Computed values

Calculations on orthorhombic K₃VF₈ (Cmcm) with PBE+U yield a calculated band gap on the k-point mesh, which may exceed the true gap (0 if below 0.1 eV) of 0.26 eV.
Calculations on cubic Zr₆Fe₈Cu₁₅ (Fm3̄m) with DFT-PBE yield a calculated band gap on the k-point mesh, which may exceed the true gap (0 if below 0.1 eV) of 0.00 eV.
Calculations on rhombohedral KCoAsO₄ (R3̄) with DFT (r2SCAN) yield a calculated band gap on the k-point mesh, which may exceed the true gap (0 if below 0.1 eV) of 1.29 eV.
With PBE+U, we obtain for rhombohedral Cs₄MgNi₃F₁₂ (R3̄m) a calculated band gap on the k-point mesh, which may exceed the true gap (0 if below 0.1 eV) of 5.38 eV.
With PBE+U, we obtain for tetragonal LiSrV₂F₁₁ (I4/m) a calculated band gap on the k-point mesh, which may exceed the true gap (0 if below 0.1 eV) of 2.27 eV.
With PBE+U, we obtain for trigonal Cr₂Mn₂Sb₂O₉ (P3̄c1) a calculated band gap on the k-point mesh, which may exceed the true gap (0 if below 0.1 eV) of 0.00 eV.
Calculations on tetragonal BiMnCrO₆ (P4₂nm) with DFT (r2SCAN) yield a calculated band gap on the k-point mesh, which may exceed the true gap (0 if below 0.1 eV) of 0.00 eV.
Calculations on monoclinic MgNi₂V₂O₈ (P2₁/c) with PBE+U yield a calculated band gap on the k-point mesh, which may exceed the true gap (0 if below 0.1 eV) of 3.09 eV.
Calculations on orthorhombic TmFe₂SiC (Cmcm) with DFT-PBE (remark: 4f levels left out) yield a calculated band gap on the k-point mesh, which may exceed the true gap (0 if below 0.1 eV) of 0.00 eV.
Calculations on monoclinic La₂CoVO₆ (P2₁/c) with PBE+U yield a calculated band gap on the k-point mesh, which may exceed the true gap (0 if below 0.1 eV) of 1.63 eV.
With PBE+U, we obtain for rhombohedral LaNi₃B₄O₁₂ (R32) a calculated band gap on the k-point mesh, which may exceed the true gap (0 if below 0.1 eV) of 0.00 eV.
With DFT-PBE, we obtain for cubic Ni₂Hg₆Zn₅ (I4̄3m) a calculated band gap on the k-point mesh, which may exceed the true gap (0 if below 0.1 eV) of 0.00 eV.